Calculated properties

With DFT-r2SCAN, we obtain for WNF (P3) (no spin) a D_calc of 10.14 g/cm^3, a cohesive energy of 5.94 eV per atom and a density of states at the Fermi level of 0.051 per eV per atom.
With DFT-r2SCAN, we obtain for Sr4CuO5 (P2/m) a computed bandgap energy of 1.55 eV.
With DFT-r2SCAN, we obtain for Mn2Ga6P (I4/mcm) (no spin) a cell volume per atom of 16.2 Å^3/atom.
Calculations on RuSi3 (Cmce) with DFT-r2SCAN yield a D_calc of 5.10 g/cm^3, an energy above the convex hull of competing phases of 244 meV/atom, a cohesive energy of 5.26 eV per atom and a density of states at the Fermi level of 0.35 per eV per atom.
Calculations on Ti8AlC4 (I4/m) with DFT-r2SCAN yield an E_f of -0.74 eV per atom.
Calculations on CuHgO2 (I41/a) with r2SCAN+U yield a largest altermagnetic band splitting of 0.30 eV, a mean altermagnetic spin-splitting energy ⟨ΔE⟩ of 0.076 eV and an energy of the lowest non-altermagnetic order relative to the lowest altermagnetic order of 6.6 meV per magnetic atom.
Calculations on Y2SnSe4 (R-3m) with DFT-HSE06 yield a computed bandgap energy of 1.54 eV.
Calculations on ZnSn3Sb2 (Pmma) with r2SCAN+rVV10 yield a cell volume per atom of 32.4 Å^3/atom.